{"formula": "Y₅Bi₃", "sg": "No. 62", "xc": "r2SCAN", "B_0 [GPa]": 61}
{"formula": "cubic perovskite SrTiO₃", "xc": "derived from HSE06, and from the study of self-trapping (r²SCAN, with the carrier's self-interaction removed), with any spin-orbit correction", "calculated bandgap with any SOC correction, minus the depth of the hole polaron level [eV]": 2.44}
{"formula": "MoO(PO4)", "sg": "P4/n", "xc": "r²SCAN+U", "B_0 [GPa]": 54}
{"formula": "NaReO₄", "sg": "No. 88", "xc": "HSE06", "calculated smallest direct gap [eV]": 5.14}
{"formula": "Mg₂VN₃", "sg": "No. 36", "xc": "r2SCAN", "density [g/cm^3]": 3.27, "decomposition energy ΔE_d (compound minus competing phases) [meV/atom]": -116, "cohesive energy [eV atom⁻¹]": 4.90}
{"formula": "TiCuSi", "sg": "No. 62", "case": "(210) facet", "xc": "r2SCAN", "hydrogen adsorption energy calculated with the r²SCAN functional [eV]": -0.58, "sulfur adsorption energy calculated with the r²SCAN functional [eV]": -2.18, "r2SCAN adsorption energy of H relative to that of S [eV]": 1.59}
{"formula": "Na₃La₂(BO₃)₃", "sg": "No. 38", "case": "(102) facet", "xc": "r2SCAN", "specific surface energy [J m⁻²]": 0.8}
{"formula": "InAlN₂", "sg": "No. 33", "case": "(100) facet", "xc": "r2SCAN", "electron affinity χ from a semilocal functional [eV]": 3.80, "depth of the valence band maximum below the vacuum level in semilocal DFT [eV]": 5.84}
{"formula": "Cs2LiSbCl6", "sg": "Fm-3m", "case": "gap: HSE06", "xc": "the Bethe-Salpeter equation (on r²SCAN's bands, from HSE06's gap)", "energy of the lowest optically active exciton (with E_g from HSE06) [eV]": 3.29}
{"formula": "Mg₃₀CdZnO₃₂", "sg": "No. 123", "xc": "r2SCAN", "magnetic moment [μ_B/atom]": 0.0}
{"formula": "NaZr₄S₈", "sg": "No. 166", "xc": "r2SCAN", "cell volume per atom [Å³/atom]": 24}
{"formula": "Ta₄Fe₃", "sg": "No. 191", "xc": "r2SCAN", "enthalpy of formation [eV atom⁻¹]": -0.1}
{"formula": "Zn₇Be₈RuS₁₆", "sg": "No. 1", "xc": "HSE06", "calculated VBM–CBM gap [eV]": 1.2}
{"formula": "ZrHg₇As₁₆", "sg": "No. 5", "xc": "r²SCAN+rVV10", "calculated VBM–CBM gap [eV]": 0.0}
{"formula": "LaNi2Si", "sg": "R-3m", "xc": "r2SCAN", "charge-current spin polarization P_j (majority spin positive) [%]": 0.00, "ω_p,min over all directions [eV]": 3.19, "largest principal value of the plasma frequency tensor [eV]": 5.61, "bulk resistivity times mean free path, ρ_0λ [10⁻¹⁶ Ω m²]": 11.9, "resistivity times electron mean free path along the axis where the product is smallest [10⁻¹⁶ Ω m²]": 9.4, "(ρλ)_max (worst axis) [10⁻¹⁶ Ω m²]": 25.9}
{"formula": "Mo20B11Cl", "sg": "P422", "case": "no spin", "xc": "r2SCAN", "density [g/cm^3]": 9.00, "cohesive energy [eV atom⁻¹]": 5.92, "DOS(E_F) [per eV per atom]": 0.554}
{"formula": "Mg₃Hg₂Se₅", "sg": "No. 44", "xc": "r²SCAN+rVV10", "B_0 [GPa]": 51}
{"formula": "PtGe₆₄", "sg": "No. 166", "xc": "HSE06", "calculated VBM–CBM gap [eV]": 0.3}
{"formula": "Pd₆S", "sg": "No. 14", "case": "(001) facet", "xc": "r2SCAN", "E_vac − E_F [eV]": 5.2}
{"formula": "BeP₂", "sg": "No. 141", "case": "(112) facet", "xc": "r2SCAN", "specific surface energy [J m⁻²]": 1.0}
{"formula": "NiAgIn4", "sg": "P4/mmm", "xc": "r2SCAN", "magnetic moment [μ_B/atom]": 0.0}
{"formula": "Li₂In₂SiSe₆", "sg": "No. 9", "case": "(11-1) facet", "xc": "r²SCAN+rVV10", "remark": "may be polar", "specific surface energy [J m⁻²]": 0.5}
{"formula": "β-AgVO₃", "sg": "No. 8", "xc": "r2SCAN", "E_form of the lowest-energy stoichiometric antisite pair [eV]": 2.38}
{"formula": "Ni₈Pd₃As₄", "sg": "No. 225", "case": "Cu at an interstitial site", "xc": "r2SCAN", "remark": "with the framework broken", "binding energy for single-Cu insertion [eV]": -2.14}
{"formula": "stannite Cu₂ZnSiTe₄", "sg": "No. 121", "xc": "HSE06", "magnetic moment [μ_B/atom]": 0.0}
{"formula": "Mg₂ZnSeS₂", "sg": "No. 36", "case": "(110) facet", "xc": "HSE06, as a correction to r²SCAN+rVV10", "HSE06 ionization potential [eV]": 7.01, "E_vac − E_C (HSE06) [eV]": 3.15}
{"formula": "ThTi₇O₁₆", "sg": "No. 1", "case": "(010) facet", "xc": "r2SCAN", "specific surface energy [J m⁻²]": 1.0}
{"formula": "scheelite-type CaZnF₄", "case": "(001) facet", "xc": "r²SCAN+rVV10", "electron affinity χ from a semilocal functional [eV]": 2.99, "depth of the valence band maximum below the vacuum level in semilocal DFT [eV]": 9.03}
{"formula": "Nb₃Sn", "sg": "No. 86", "xc": "r2SCAN", "magnetic moment [μ_B/atom]": 0.0}
{"formula": "CaFe₄Al₈", "sg": "No. 139", "case": "(101) facet", "xc": "r2SCAN", "specific surface energy [J m⁻²]": 1.7}
{"formula": "antiperovskite Sc₃InN", "case": "elements: metals", "xc": "r2SCAN", "E_form of the lowest-energy stoichiometric antisite pair [eV]": 5.57}
{"formula": "Mg₁₅SnTa₈N₂₄", "sg": "No. 1", "case": "(010) facet", "xc": "r2SCAN", "specific surface energy [J m⁻²]": 0.9}